First-principles data

## Ba₂La₂O₂S₃ (No. 12), constrained to the Sr₂La₂O₂S₃ lattice
r2SCAN results
static relative permittivity: 13

## Sr₂Au₃Ge (No. 166), +1.5% (0001) biaxial strain
HSE06 results
calculated band gap: 0.0 eV